Simulation summary

LiMoPO (space group Pmma) was studied in DFT (PBEsol), where its density of states N(E) averaged over approximately EF ± 0.2 eV equals 0.627 states/eV per atom.